Computed values

r²SCAN+rVV10 predicts that the (100) surface plane of orthorhombic Bi2Se2S in #62 has a specific surface energy of 0.28 J/m².

DFT-PBEsol predicts that CdGa2SnAs4 in I-42m has an area-weighted mean surface energy from the Wulff construction of 0.607 J/m², a surface area fraction of the dominant form on the equilibrium crystal shape of 42 %, a flatness of the crystal's equilibrium form of 1.01, an equilibrium crystal shape (ECS) elongation of 1, an equilibrium morphology sphericity of 0.95 and a 5 nm particle formation energy of -0.061 eV per atom.

G0W0 from r²SCAN predicts that KHoO2 in R-3m (remark: 4f levels left out) has a smallest direct energy gap from single-shot GW with r²SCAN orbitals and eigenvalues of 6.42 eV and a difference between the direct and fundamental band gaps (G0W0 from r2SCAN) of 0.00 eV.

hybrid DFT (HSE06) gives pyrochlore Lu2Sn2O7 a theoretical direct band gap of 4.40 eV and a theoretical band gap including spin-orbit coupling of 4.38 eV.